Computed values

DFT-PBEsol run on Pb2Sn2AsSb3 in C2, at the lattice parameters of Cd2Sn2AsSb3 finished: density of states within about 0.2 eV of the Fermi level = 0.330 states/eV per atom
DFT-HSE06 run on RuNb3C2N2 in P3m1, on the lattice of TaNb3C2N2 finished: density of states within about 0.2 eV of the Fermi level = 0.321 states/eV per atom
LDA+SOC run on Nb3Mo5 in P4/mmm finished: density of states within about 0.2 eV of the Fermi level = 0.481 states/eV per atom
vdW-DF-cx run on Co3Pd2 in P4/mmm finished: density of states within about 0.2 eV of the Fermi level = 1.250 states/eV per atom, spin polarisation near the Fermi level = -74.84 %, largest spin moment on one atom = 1.885 μB
DFT-r2SCAN run on Mg2PtPd3 in Cmmm, (001)-plane biaxial strain: +2.25%, cell clamped out of plane finished: density of states within about 0.2 eV of the Fermi level = 0.410 states/eV per atom, energy relative to the unstrained cell = 13.26 meV/atom, mean in-plane stress, positive in tension = 5.818 GPa
WC run on VPd7 in I4/mmm (remark: doubtful: the average over energy may be far from the value at the Fermi level itself, and can even change the other way) finished: density of states within about 0.2 eV of the Fermi level = 1.007 states/eV per atom
DFT-PBEsol run on Zr2CoGe2 in C2/m, at 5 GPa finished: density of states within about 0.2 eV of the Fermi level = 0.586 states/eV per atom
optB86b-vdW run on TaIr3Al2 in P4/mmm, at 5 GPa finished: density of states within about 0.2 eV of the Fermi level = 0.263 states/eV per atom